DFT results

Within PBEsol on HSE06 geometries, O on C's site next to a vacancy of Si in 4H-SiC (P63mc) (4H polytype, charge 0, spin 1, on the hexagonal site of C and the quasi-cubic site of Si, about Cs symmetry) is found to have a net spin on all the C atoms of 1.80 electrons, a net spin on all the O atoms of 0.01 electrons and a net spin on all the Si atoms of 0.19 electrons.